Simulation summary

MS-B86bl run on RuTi₆TeSe (space group #190) finished: density of states within about 0.4 eV of the Fermi level = 0.884 states/eV per atom
r²SCAN run on Nb3MoCu2Al6 (space group P3m1) finished: density of states within about 0.4 eV of the Fermi level = 0.308 states/eV per atom
r²SCAN+rVV10 run on ordered NbWS₂.₅Se₁.₅ (space group #156), external pressure of 3 GPa finished: density of states within about 0.4 eV of the Fermi level = 0.428 states/eV per atom
MS0 run on MoW₂NbTe₈ (space group #156) finished: density of states within about 0.4 eV of the Fermi level = 0.326 states/eV per atom
r²SCAN run on Co₃Ru₂Si₁₀ (space group #166), external pressure of 2.5 GPa finished: density of states within about 0.4 eV of the Fermi level = 0.319 states/eV per atom
HSE06 run on Ni₈Fe₃Mn (space group #69) finished: density of states within about 0.4 eV of the Fermi level = 0.261 states/eV per atom, spin polarisation near the Fermi level = -17.92 %, largest spin moment on one atom = 3.829 μB
r²SCAN+rVV10 run on WReS4 (space group P-3m1) finished: density of states within about 0.4 eV of the Fermi level = 0.478 states/eV per atom
r²SCAN+D3(BJ) run on W2Re2S7Te (space group Pm) finished: density of states within about 0.4 eV of the Fermi level = 0.444 states/eV per atom, shear modulus (Hill average) = 32.77 GPa, Young's modulus (Hill average) = 80.27 GPa, Poisson's ratio (Hill average) = 0.225